DFT results

r²SCAN on HSE06 geometries gives a Li-for-Zr substitution ($\mathrm{Li_{Zr}}$) in monoclinic zirconia (P2$_{1}$/c, No. 14) (charge -2, spin 1/2, about C1 symmetry, nucleus: Zr with 7 O at 2.05 to 2.27 Å, 4.77 Å from the atom with the most spin) (remark: this charge is never the stable one; the isotropic part is numerically unsure by about 3 MHz; the isotropic part lacks core polarization; in a test radical the isotropic part was over 25% off the all-electron value) an isotropic component of the ⁹¹Zr hyperfine tensor of -1.31 MHz.